First-principles data

Within hybrid DFT (HSE06), B2 Mo1 O6 in Pmn21 is found to have a mean atomic volume of 13.1 Å3/atom. A neutral vacancy on the O sublattice in Cu3 O7 Sr2 Y1 in Pmmm was studied in DFT (r2SCAN), where its vacancy-induced change in total magnetic moment equals 0.00 μ_B. Within derived from HSE06, and from the study of self-trapping (r2SCAN+rVV10, with the carrier's self-interaction removed), with any spin-orbit correction, K10H(CH3)(CN2)4 in P-1 is found to have a calculated separation of the self-trapped hole level from the CBM (any SOC correction included in the gap) of 2.45 eV. Within DFT (r2SCAN), olivine-type cadmium orthogermanate in Pnma is found to have a calculated E_g of 1.71 eV. Measurements on Cd2GeO4 (Pnma) find a band gap of 3.15 eV (indirect). Within DFT (r2SCAN), the (0001) surface plane of C5 Pb1 Ti6 in P63/mmc is found to have a surface energy σ of 1.23 J m-2. Within DFT (r2SCAN), the (0001) surface plane of Ag1 Au2 in P-3m1 is found to have a vacuum work function of 4.96 eV. YB3O6 (yttrium metaborate) in C2/c was studied in r2SCAN+rVV10, where its calculated minimum vertical gap between the valence and conduction bands equals 6.16 eV. The (0 1 1) surface plane of Ca23 Hf1 O32 Sn4 in Amm2 was studied in DFT (r2SCAN), where its surface energy σ equals 0.61 J m-2. Within DFT (r2SCAN), AcRhSi3 in Cmcm is found to have an E_f of -0.76 eV atom⁻¹. Within DFT (r2SCAN), Mn31 N32 Os1 in Pm-3m is found to have an E_f of -0.54 eV atom⁻¹. Within DFT (r2SCAN), TcAl in P4/mmm is found to have a mean atomic volume of 14.3 Å3/atom. Bi4Nb10TcTeO36 in P1 was studied in DFT (r2SCAN), where its E_f equals -2.39 eV atom⁻¹.